Simulation summary

crystal, space group, system, theory, mean density of states in a window of roughly ±0.4 eV centred on E_F [states/eV per atom]
ZrPtSe2Te2, P-3m1, "neutral Te interstitial, 24-atom cell", rVV10, 0.434